Simulation summary

compound & space group & system & theory & remark & result \\
\hline
the reaction Ru(tmm)(CO)3(g) + Al(C2H5)3(g) → RuAl(s) + 5/2 CH3CCH(g) + 5/4 C2H4(g) + 3 CO(g) + 3 H2(g) & - & tmm: trimethylenemethane & optB88-vdW//rev-vdW-DF2 & this method missed its lab check, putting depositions too far uphill & reaction energy (electronic) 7.28 eV; ΔG$_{rxn}$ (200 °C, each gas at 1 bar) 1.17 eV; ΔG$_{rxn}$ (300 °C, each gas at 1 bar) 0.09 eV; ΔG$_{rxn}$ (400 °C, each gas at 1 bar) -0.98 eV \\
a-Ga-Zn-O (cation ratio Ga:Zn = 1:5) & - & O atom (bonded to 4 Zn; 3.74 Å from the defect) at interstitial H (charge -1; as a hydroxyl; nearest metals Zn at 2.5 Å, Zn at 2.5 Å, Zn at 2.6 Å, Zn at 2.6 Å and Zn at 2.9 Å) & r²SCAN & not checked against measurements; a learned potential made the glass; it may ionize in a larger cell; metals trap two of the electrons, and in HSE06 such forms are almost never as stable as charge +1; includes a lasting rearrangement of the glass; without the cell's charged background, about 0.2 eV higher per unit of positive charge; with the core hole its sign may differ & initial-state O 1s core-level binding energy shift relative to the O average in the defect-free film 0.28 eV; initial-state O 1s core-level binding energy shift relative to the same atom in the defect-free structure 0.02 eV \\
a-In-Ga-O (cation ratio In:Ga = 1:2) & - & O atom (bonded to 1 In and 2 Ga; 3.47 Å from the defect) at interstitial H (charge -1; as a hydroxyl; nearest metals Ga at 2.4 Å, Ga at 2.6 Å, In at 2.7 Å, Ga at 2.9 Å and In at 2.9 Å) & r²SCAN & not checked against measurements; a learned potential made the glass; metals trap two of the electrons, and in HSE06 such forms are almost never as stable as charge +1; includes a lasting rearrangement of the glass; without the cell's charged background, about 0.2 eV higher per unit of positive charge; with the core hole its sign may differ & initial-state O 1s core-level binding energy shift relative to the O average in the defect-free film -0.16 eV; initial-state O 1s core-level binding energy shift relative to the same atom in the defect-free structure -0.57 eV \\
Cl abstraction from adsorbed SiClOC(CH$_{3}$)(CHC(CH$_{3}$)(O)), giving SiOC(CH$_{3}$)(CHC(CH$_{3}$)(O))* + Cl*, on Co/Si-terminated CoSi$_{2}$(110) & - & - & rev-vdW-DF2 & - & silicon-chlorine distance in the activated complex (bond being broken) 2.94 Å; rigid-slab imaginary frequency at the first-order saddle point, given as a positive number 28 cm⁻¹; Q$_{ads}$^TS (Bader, net) -1.58 e; zero-point energy correction to the forward activation energy -0.03 eV \\
bixbyite In2O3 & Ia-3 & Mg on In's site next to Zn on In's site, in its lowest form at each charge & DD-r2SCAN & the pair may not be bound; its two charges lie on unlike sites or axes; not checked against measurements & (-2/0) level relative to the valence band maximum 2.12 eV; linear pressure coefficient of ε(0/-2) − E$_{VBM}$ 4 meV/GPa; pressure derivative of the (0/-2) level depth below the conduction-band minimum 31 meV/GPa \\
a single Al adatom at a close-packed step of Au(100) & - & - & RPBE & the same calculation in r2SCAN+rVV10 missed its lab check on barriers; a lower route may have been missed; a lower site may have been missed & E$_{a}$ for hopping on the upper terrace 0.905 eV; ledge diffusion barrier, hopping at the foot of the step 0.601 eV; descent saddle-point energy for the hop mechanism, relative to the upper-edge adsorption site 0.972 eV; step-edge (Ehrlich–Schwoebel) barrier for interlayer hopping, descent saddle minus terrace saddle 0.067 eV; E$_{ex}$ for descent of the step (from the upper edge) 0.826 eV; additional step-edge barrier for exchange descent, taken as descent saddle energy minus terrace saddle energy -0.079 eV \\
metathesis reaction W(CH$_{3}$)$_{3}$Br$_{2}$ + Al(CH$_{3}$)$_{3}$ → W(CH$_{3}$)$_{4}$Br + Al(CH$_{3}$)$_{2}$Br in the gas phase & - & - & ωB97M-V//ωB97X-D3(BJ) & not checked against measurements; strong spin-orbit coupling is left out & relative enthalpy of the transition state at 298 K, doublet path, step 1/2, versus separated reactants -13.3 kJ/mol \\
lutetium-doped wurtzite GaN (33.3% of cation sites) & - & (0001) film at 0% biaxial strain, one quasi-random Ga32Lu16N48 cell, lowest unconstrained path found for polarization reversal in 48 formula units & HSE06 on r2SCAN+rVV10 geometries & - & computed bandgap (at the transition state) 2.9 eV \\
4H-SiC & - & germanium-for-silicon substitution adjacent to a fluorine-for-carbon substitution, 4H polytype, charge 0, spin 1/2, on the hexagonal site of Si and the quasi-cubic site of C, about C1 symmetry, nucleus: Ge with 3 C at 1.95 to 2.06 Å, part of the defect, 3.53 Å from the atom with the most spin & r2SCAN on HSE06 geometries & - & C$_{Q}$(⁷³Ge) -24.9 MHz; Voronoi spin population of the atom 0.006 electrons \\
a-Ga-Zn-O (cation ratio Ga:Zn = 1:1) & - & Zn atom (neighbours O at 2.07, 2.10, 2.10 and 2.27 Å; H at 1.66 Å; nearest metal Ga at 3.04 Å; 1.66 Å from the defect) at interstitial H (charge -1; as H on metal; nearest metals Zn at 1.7 Å, Zn at 1.7 Å, Ga at 3.1 Å, Ga at 3.2 Å and Ga at 3.4 Å) & HSE06 ΔSCF on r2SCAN geometries & not checked against measurements; a learned potential made the glass; usually not the lowest form at this charge; without the cell's charged background, about 0.2 eV higher per unit of positive charge & core-electron binding energy shift ΔCEBE of Zn 2p from the Zn mean in the defect-free film -0.46 eV \\
a-In-Zn-O (cation ratio In:Zn = 2:1) & - & In atom (bonded to 6 O; 3.72 Å from the defect) at interstitial H (charge -1; as H on metal; nearest metals In at 1.9 Å, In at 2.0 Å, Zn at 2.9 Å, In at 3.1 Å and In at 3.1 Å) & LAK on r2SCAN geometries & such values missed their lab check, which had only other elements; a learned potential made the glass; usually not the lowest form at this charge; the sign means little, as η is near 1 & ¹¹⁵In NQCC (C_Q) 198 MHz \\
bare NiO(100) & - & etch step PF3(g) → F (on 1 Ni) + PF2 (on 1 O), which forms POF2, where the POF2 is held as an anion (PF3 breaking its P-F bond), 1.38 nm² cell & RPBE//r2SCAN+rVV10 & not checked against measurements; no Hubbard U & energy change from the separated reactants to the product 0.76 eV \\